Q: What does r²SCAN+rVV10 give for the reaction Ru(tmm)(CO)3 → Ru(tmm)(CO)2* + CO (Ru(tmm)(CO)3 = tricarbonyl(trimethylenemethane)ruthenium) at a full inhibitor layer of butylphosphonic acid (bound by BuPO3H2 + OH* → PC4H10O3* + H2O; 0.7 per nm²) on methylated a-SiO2 (SiOCH model) with 2.8 Si-CH3 and 1.4 OH per nm² (1.45 nm² supercell) (remark: one patch of a glass that a learned potential made; the slab may have a lower form)?
A: The reacting Ru-O distance at the transition state is 3.02 Å and the reacting Ru-C distance at the transition state is 3.18 Å.